First-principles data

compound  system  theory  Ir-Br distance [Å]  Ir-C distance [Å]  Br-Ir-C angle [degrees]
gaseous IrBr(CO)  name: bromo(carbonyl)iridium  ωB97X-D3(BJ)  2.412  1.877  180